With r2SCAN+U, we obtain for NaCr2MoF8 [C2/m, monoclinic] a net moment of 0.00 μB/atom.
Calculations on Ba2CoIr [R3m] with r2SCAN+rVV10 yield a net moment of 0.59 μB/atom.
Calculations on C4H6N3NaO6 [P21/c, monoclinic] with r2SCAN+rVV10 shifted to the HSE06 gap yield a refractive index at long wavelengths of 1.62, an electronic permittivity of 2.64, a refractive index at 589 nm of 1.65, a birefringence at long wavelengths of 0.310, a birefringence at 589 nm of 0.334 and a Abbe number of 34.
With r2SCAN+rVV10, we obtain for In4Se [I4/m, tetragonal] a width of hyperbolic range of 0.00 eV and a mean interband ε2 from 800 to 2500 nm of 47.